Crystal, Symmetry, Functional, Atomic volume [Å³/atom]
In2Ga2PSb3, P3m1, DFT (r2SCAN), 29.8